- Ca3Tl5Cl12 (space group P-62m, no. 189): r²SCAN+rVV10 density of states at the Fermi level 0.26 per eV per atom
- Ag2Zn3 (space group C2/m): DFT (r2SCAN) density of states at the Fermi level 0.21 per eV per atom
- IrRh9Fe2 (space group P4/mmm, no. 123): DFT (r2SCAN) density of states at the Fermi level 0.97 per eV per atom
- ordered Mg0.5Zn0.5Al (space group I4/mmm, no. 139): DFT (r2SCAN) density of states at the Fermi level 0.34 per eV per atom
- Ce2BaK3O6 (space group C2/m, no. 12): r²SCAN+U density of states at the Fermi level 0.76 per eV per atom
- Sc8Ge3BiTe4 (space group R-3m, no. 166): DFT (r2SCAN) density of states at the Fermi level 0.21 per eV per atom
- La6P5 (space group C2/m, no. 12): r²SCAN+rVV10 density of states at the Fermi level 0.41 per eV per atom
- Bi5Rh2O12 (space group C2/m): DFT (r2SCAN) density of states at the Fermi level 0.26 per eV per atom
- Ir3Mo2B5 (space group Imm2, no. 44): DFT (r2SCAN) density of states at the Fermi level 0.31 per eV per atom
- YFeGe3 (space group I4mm): DFT (r2SCAN) density of states at the Fermi level 0.41 per eV per atom
- Zn3IrCa3 (space group C2/m, no. 12): DFT (r2SCAN) density of states at the Fermi level 0.54 per eV per atom
- Al2Co2Y5 (space group Pbam, no. 55): DFT (r2SCAN) density of states at the Fermi level 0.54 per eV per atom
- Heusler-type Mn3Si: DFT (r2SCAN) density of states at the Fermi level 0.52 per eV per atom
- ScFe3B2 (space group P6/mmm): DFT (r2SCAN) density of states at the Fermi level 0.41 per eV per atom
- AlAu4Sr2Ge3 (space group P-4m2, no. 115): DFT (r2SCAN) density of states at the Fermi level 0.36 per eV per atom
- GaMg5Y6 (space group Cmmm, no. 65): DFT (r2SCAN) density of states at the Fermi level 1.01 per eV per atom
- SrIrO3 (space group Cmcm): DFT (r2SCAN) density of states at the Fermi level 0.27 per eV per atom
- SnSc3 (space group P63/mmc, no. 194): DFT (r2SCAN) density of states at the Fermi level 0.49 per eV per atom
- Sn5Sc6 (space group Ibam, no. 72): DFT (r2SCAN) density of states at the Fermi level 0.66 per eV per atom
- ZrSiS (space group P4/nmm, no. 129): DFT (r2SCAN) density of states at the Fermi level 0.12 per eV per atom
- Zr3Co2Ga4 (space group C2/m): DFT (r2SCAN) density of states at the Fermi level 0.44 per eV per atom
- Zn4Pt4Sr3 (space group Immm, no. 71): DFT (r2SCAN) density of states at the Fermi level 0.37 per eV per atom
- SnPtPdRh (space group F-43m, no. 216): DFT (r2SCAN) density of states at the Fermi level 0.36 per eV per atom
- PdMgBa (space group Cmcm, no. 63): r²SCAN+rVV10 density of states at the Fermi level 0.59 per eV per atom
- Rh2FeCr (space group Pmmm, no. 47): DFT (r2SCAN) density of states at the Fermi level 0.57 per eV per atom
- CoScSb (space group F-43m, no. 216): DFT (r2SCAN) density of states at the Fermi level 1.05 per eV per atom
- AlCu5Y12 (space group Immm, no. 71): DFT (r2SCAN) density of states at the Fermi level 0.78 per eV per atom
- ZrSnSe4 (space group Pmn21): r²SCAN+rVV10 density of states at the Fermi level 0.16 per eV per atom
- UPd2Ge2 (space group I4/mmm): DFT (r2SCAN) density of states at the Fermi level 0.66 per eV per atom
- AgPuO4 (space group C2/m): r²SCAN+U density of states at the Fermi level 0.16 per eV per atom
- Cr3NaRb4Br12 (space group Im-3m, no. 229): r²SCAN+U+rVV10 density of states at the Fermi level 0.077 per eV per atom
- Ti4Co2Pt3 (space group P-3m1): DFT (r2SCAN) density of states at the Fermi level 0.50 per eV per atom